Calculated properties

Q: What does HISS give for the Zn_Ga-Va_As associate in GaAs (spin state with total moment 1 μB for defect charge +1 and 0 μB for defect charge 0, metastable form of the defect at charge 0) (remark: one charge is never the lowest (negative U); one vibration describes it poorly; from an extrapolated curve; such values missed their lab check)?
A: The Huang–Rhys factor in charge state +1, starting from the geometry of charge state 0 is 81.

Task: estimate the DD-r²SCAN result for Cl_O in cuprite (Cu2O) (net magnetization 0 μB (q = +1), 1 μB (q = 0)) (remark: it has rearranged away from the named sites; one charge is never the lowest (negative U); one vibration describes it poorly; from an extrapolated curve; such values missed their lab check).
Answer: Huang–Rhys factor in charge state 0, starting from the geometry of charge state +1 74

Q: What does HISS give for the Bi_Si-Bi_Si associate in Si (net magnetization 1 μB (q = +1), 0 μB (q = 0)) (remark: one charge is never the lowest (negative U); it has rearranged away from the named sites; the pair isn't bound at some charges; one vibration describes it poorly; such values missed their lab check)?
A: The Huang–Rhys factor in charge state +1, starting from the geometry of charge state 0 is 58, the effective vibrational quantum ħΩ at charge +1 along the generalized coordinate Q between charge states +1 and 0 is 7 meV, the effective vibrational quantum ħΩ at charge 0 along the generalized coordinate Q between charge states +1 and 0 is 9 meV and the PL band width W(0 K) for hole capture by the 0 state is 0.10 eV.

Task: estimate the HSE06 result for N_i in monoclinic ZrO2 in P21/c (spin state with total moment 0 μB for defect charge +1 and 1 μB for defect charge 0, metastable form of the defect at charge +1) (remark: a lower electronic state was found; one charge is never the lowest (negative U); one vibration describes it poorly; from an extrapolated curve; such values missed their lab check).
Answer: Huang–Rhys factor in charge state 0, starting from the geometry of charge state +1 120

Q: What does HISS give for the Ga_Si-Zr_Si associate in α-quartz SiO2 (spin state with total moment 2 μB for defect charge +1 and 1 μB for defect charge 0, metastable form of the defect at charge 0) (remark: it has rearranged away from the named sites; the same atoms are lower as another defect; one vibration describes it poorly; from an extrapolated curve; such values missed their lab check)?
A: The Huang–Rhys factor in charge state +1, starting from the geometry of charge state 0 is 88.

Q: What does DD-r²SCAN give for the P_C-H_i associate in 4H-SiC (hexagonal C site, spin moment 0 μB in charge state +2 and 1 μB in charge state +1, metastable in charge state +2) (remark: one charge is never the lowest (negative U); the pair isn't bound at some charges; one vibration describes it poorly; from an extrapolated curve; such values missed their lab check)?
A: The Huang–Rhys factor in charge state +1, starting from the geometry of charge state +2 is 24.

Task: estimate the HISS result for the C_Si-Hf_Si associate in beta-Si3N4 in P63/m (net magnetization 1 μB (q = -1), 0 μB (q = -2)) (remark: it has rearranged away from the named sites; one vibration describes it poorly; such values missed their lab check).
Answer: Huang–Rhys factor in charge state -1, starting from the geometry of charge state -2 43, effective vibrational quantum ħΩ at charge -1 along the generalized coordinate Q between charge states -1 and -2 76 meV, Huang–Rhys factor in charge state -2, starting from the geometry of charge state -1 32 and effective vibrational quantum ħΩ at charge -2 along the generalized coordinate Q between charge states -1 and -2 55 meV

Q: What does DD-r²SCAN give for the As_Ge-Bi_Ge associate in Ge (net magnetization 1 μB (q = +1), 0 μB (q = 0)) (remark: one charge is never the lowest (negative U); it has rearranged away from the named sites; one vibration describes it poorly; from an extrapolated curve; such values missed their lab check)?
A: The Huang–Rhys factor in charge state +1, starting from the geometry of charge state 0 is 58 and the Huang–Rhys factor in charge state 0, starting from the geometry of charge state +1 is 45.

Task: estimate the DD-r²SCAN result for S_O in beta-Ga2O3 in C2/m (O site, CN = 3 (Ga), d_avg = 1.91 Å, M = 0 μB (q = +2), 1 μB (q = +1)) (remark: a lower electronic state was found; one charge is never the lowest (negative U); one vibration describes it poorly; such values missed their lab check).
Answer: Huang–Rhys factor in charge state +2, starting from the geometry of charge state +1 45, effective vibrational quantum ħΩ at charge +2 along the generalized coordinate Q between charge states +2 and +1 69 meV and effective vibrational quantum ħΩ at charge +1 along the generalized coordinate Q between charge states +2 and +1 36 meV

Task: estimate the HSE06 result for the Si_C-H_i associate in C in Fd-3m (spin state with total moment 0 μB for defect charge +1 and 1 μB for defect charge 0, metastable form of the defect at charge +1) (remark: the pair isn't bound at some charges; one vibration describes it poorly; such values missed their lab check).
Answer: Huang–Rhys factor in charge state +1, starting from the geometry of charge state 0 5.2, effective vibrational quantum ħΩ at charge +1 along the generalized coordinate Q between charge states +1 and 0 138 meV, Huang–Rhys factor in charge state 0, starting from the geometry of charge state +1 16, effective vibrational quantum ħΩ at charge 0 along the generalized coordinate Q between charge states +1 and 0 131 meV and PL band width W(0 K) for hole capture by the 0 state 0.18 eV